DFT results

a Si dangling bond (backed by three Si) near the interface of HfSiO4 on Si(001) (0.5 Å into the Si from interface 2, the lower (001) face of Si against HfSiO4, total charge -1, reaction: Si-H + H in a bond of the channel → bare Si + H2) was studied in hybrid DFT (HSE06) (remark: one path at one site in one model; the bonds that change differ from those named; this method missed its lab check), where its barrier for the forward reaction equals 1.34 eV, its barrier height for the reverse reaction equals 1.00 eV and its reaction energy (negative = exothermic) equals 0.34 eV.
Within HISS, an ordinary O atom close to the interface between HfO2 and the underlying Si(001) (0.1 Å into the amorphous HfO2 from interface 2, the lower (001) face of Si against HfO2, total charge +1, reaction: H in a bond of the channel → H on the interface's O) (remark: one path at one site in one model; an end point may not be fully relaxed; more than one step, with one saddle converged; not checked against measurements) is found to have a barrier for the forward reaction of 1.61 eV.
Within LC-ωPBE, a Ge dangling bond with mixed back-bonding (two Si, one Ge) near SiO2-covered relaxed Si0.25Ge0.75(001) (1.4 Å into the Si0.25Ge0.75 from interface 1, total charge 0, reaction: Ge• + NH3 → Ge-NH2 + H) (remark: one path at one site in one model; the bonds that change differ from those named; the released atom ends up bonded, not free; an end point may not be fully relaxed; the path dips below its start; not checked against measurements) is found to have a barrier for the forward reaction of 1.58 eV.
an O vacancy close to the interface between SiO2 and 4H-SiC(11-20) (3.2 Å into the amorphous SiO2 from interface 1, total charge 0, reaction: Si-Si + H2 → Si-H + H-Si) was studied in r²SCAN+rVV10 (remark: one path at one site in one model; may include a change elsewhere in the stack; not checked against measurements), where its barrier for the forward reaction equals 2.64 eV, its barrier height for the reverse reaction equals 2.68 eV and its reaction energy (negative = exothermic) equals -0.04 eV.
a vacant oxygen site near the boundary between the Al2O3 overlayer and arsenic-terminated In0.5Ga0.5As(001) (5.2 Å into the amorphous Al2O3 from interface 1, the upper As-terminated (001) face of In0.5Ga0.5As against Al2O3, total charge 0, reaction: the O vacancy + H2 → 2 H on its cations) was studied in hybrid DFT (HSE06) (remark: one path at one site in one model; not checked against measurements), where its barrier for the forward reaction equals 0.39 eV, its barrier height for the reverse reaction equals 1.83 eV and its reaction energy (negative = exothermic) equals -1.44 eV.
an N dangling bond (backed by two Si) near the interface of Si3N4 on GaN(1-100) (3.1 Å into the amorphous Si3N4 from interface 1, total charge 0, reaction: N• + H2 → N-H + H) was studied in r²SCAN+rVV10 (remark: one path at one site in one model; not checked against measurements), where its barrier for the forward reaction equals 0.29 eV, its barrier height for the reverse reaction equals 0.85 eV and its reaction energy (negative = exothermic) equals -0.56 eV.
a Ge dangling bond (backed by three Ge) near the interface of GeO2 on Ge(111) (1.0 Å into the Ge from interface 1, total charge 0, reaction: Ge• + H2 → Ge-H + H) was studied in RPBE (remark: one path at one site in one model; the released atom ends up bonded, not free; may include a change elsewhere in the stack; the reactants have a lower arrangement; not checked against measurements), where its barrier for the forward reaction equals 0.89 eV and its reaction energy (negative = exothermic) equals 0.16 eV.